First-principles data

[r2SCAN+SOC] Ge3La2Rh4Zn in C222, No. 21, substitutional Si on the Ge site (4-fold site), 1 in 9: average DOS within approximately ±0.4 eV of the Fermi level = 0.573 states/eV per atom
[r2SCAN] Ta3NbCo12 in P-6m2: average DOS within approximately ±0.4 eV of the Fermi level = 0.883 states/eV per atom
[r2SCAN+rVV10] β-Mn-type Al2CMo3, substitutional Co on the Mo site, 1 in 12: average DOS within approximately ±0.4 eV of the Fermi level = 0.587 states/eV per atom
[r2SCAN] ordered Hf0.5Zr0.5Ni2 in F-43m, No. 216, neutral Ni on the Zr site, 24-atom cell: average DOS within approximately ±0.4 eV of the Fermi level = 0.778 states/eV per atom
[HSE06] L10 IrTa, neutral interstitial H atom, 32-atom cell: average DOS within approximately ±0.4 eV of the Fermi level = 0.576 states/eV per atom
[r2SCAN] AlSb in P63/mmc: average DOS within approximately ±0.4 eV of the Fermi level = 0.333 states/eV per atom
[mBEEF] Cu5Rh2 in C2/c, No. 15: average DOS within approximately ±0.4 eV of the Fermi level = 0.897 states/eV per atom
[SG4] CoSi2Zr6 in P31m, No. 157, substitutional Zn on the Co site, 1 in 6: average DOS within approximately ±0.4 eV of the Fermi level = 1.032 states/eV per atom
[SCAN+rVV10] Cu11Sb3 in Pm, No. 6, substitutional Pd on the Cu site (site 6 of 6), 1 in 22: average DOS within approximately ±0.4 eV of the Fermi level = 0.254 states/eV per atom
[PBEsol] Ba2MgAg7 in P-4m2, Ca substituting for Mg, 1 in 4: average DOS within approximately ±0.4 eV of the Fermi level = 0.408 states/eV per atom
[HISS] GaSnTi4 in P-6m2, No. 187, substitutional Ge on the Ga site, 1 in 6: average DOS within approximately ±0.4 eV of the Fermi level = 0.424 states/eV per atom
[optB88-vdW] Cu3Au-type Pt3Ti, substitutional Cu on the Ti site, 1 in 8 (remark: doubtful): average DOS within approximately ±0.4 eV of the Fermi level = 0.499 states/eV per atom
[HSEsol] YAg5 in F-43m, Zn substituting for Ag (6-fold site), 1 in 20: average DOS within approximately ±0.4 eV of the Fermi level = 0.410 states/eV per atom
[HSE12s] PtNi5GeSi5 in Pm, neutral Ni vacancy (site 4 of 5), 24-atom cell: average DOS within approximately ±0.4 eV of the Fermi level = 0.228 states/eV per atom
[HSE06] As3CS3Sc8 in R-3m, No. 166, substitutional Si on the As site, 1 in 6: average DOS within approximately ±0.4 eV of the Fermi level = 0.416 states/eV per atom
[PBEsol] Hf4CN in Cmmm: average DOS within approximately ±0.4 eV of the Fermi level = 0.493 states/eV per atom
[r2SCAN+SOC] ScTe in P63/mmc: average DOS within approximately ±0.4 eV of the Fermi level = 0.650 states/eV per atom
[HISS] AlAu3Y4 in Pmm2, No. 25, substitutional In on the Au site (site 1 of 3), 1 in 12: average DOS within approximately ±0.4 eV of the Fermi level = 0.575 states/eV per atom
[r2SCAN] indium bismuthide in I4/m, No. 87: average DOS within approximately ±0.4 eV of the Fermi level = 0.493 states/eV per atom
[optB86b-vdW] HfTaS2Se2, sheet: average DOS within approximately ±0.4 eV of the Fermi level = 0.380 states/eV per atom
[r2SCAN] Co2Fe7 in P-3m1, No. 164, substitutional Au on the Fe site (next to 4 Co and 4 Fe), 1 in 28: average DOS within approximately ±0.4 eV of the Fermi level = 0.504 states/eV per atom, spin polarization near E_F = -48.31 %, total magnetization of the cell = 87.66 Bohr magnetons, maximum spin magnetic moment on a single atom = 2.922 Bohr magnetons
[PBEsol] Ga2PdY2 in C2/m, No. 12: average DOS within approximately ±0.4 eV of the Fermi level = 0.745 states/eV per atom
[r2SCAN] Hf5Te4 in I4/m, Mo substituting for Hf (12-fold site), 1 in 15: average DOS within approximately ±0.4 eV of the Fermi level = 0.476 states/eV per atom
[PBEsol] BaAu3Si in I4mm: average DOS within approximately ±0.4 eV of the Fermi level = 0.416 states/eV per atom
[r2SCAN] PtPd2Ni9 in P4/mmm, Ag substituting for Pt, 1 in 4: average DOS within approximately ±0.4 eV of the Fermi level = 1.102 states/eV per atom, spin polarization near E_F = -73.61 %, total magnetization of the cell = 32.03 Bohr magnetons, maximum spin magnetic moment on a single atom = 0.871 Bohr magnetons
[r2SCAN] Ga3Sc5 in C2/m, No. 12, substitutional Y on the Sc site (site 3 of 4), 1 in 20: average DOS within approximately ±0.4 eV of the Fermi level = 0.790 states/eV per atom
[r2SCAN+D3(BJ)+SOC] Ge3HfPRh6 in P-6m2, No. 187, neutral Rh vacancy (11-fold site), 33-atom cell: average DOS within approximately ±0.4 eV of the Fermi level = 0.423 states/eV per atom
[PBEsol] As4CaCu8 in I4/m, No. 87: average DOS within approximately ±0.4 eV of the Fermi level = 0.318 states/eV per atom, Voigt–Reuss–Hill shear modulus = 23.69 GPa, Hill-averaged Young's modulus = 65.26 GPa, elastic constant C11 = 117.3 GPa, elastic constant C12 = 68.62 GPa, elastic constant C13 = 71.81 GPa
[HSE06] ordered Zr0.5Ti0.5N in P-3m1, No. 164, neutral Ti on the Zr site (site 2 of 2), 48-atom cell: average DOS within approximately ±0.4 eV of the Fermi level = 0.311 states/eV per atom
[r2SCAN] antiperovskite Ca3GeN, substitutional Pb on the Ge site, 1 in 8: average DOS within approximately ±0.4 eV of the Fermi level = 0.625 states/eV per atom
[HSE06] Ca3Cu8Ga3 in P-1, No. 2, substitutional Sc on the Ca site (15-fold site), 1 in 6: average DOS within approximately ±0.4 eV of the Fermi level = 0.346 states/eV per atom
[HSE12] TiVSi4 in C2/m, neutral Ti vacancy, 36-atom cell: average DOS within approximately ±0.4 eV of the Fermi level = 0.225 states/eV per atom